La$_2$Ni$_4$CuSb$_3$ (P$\bar{4}$m2)
functional: r2SCAN meta-GGA
mean ε2 of the transitions between bands from 800 to 2500 nm: 30.0
mean absorption of a small sphere in water from 700 to 1350 nm: 7.2 μm² per μm³
mean absorption of a small sphere in water from 400 to 700 nm: 18.7 μm² per μm³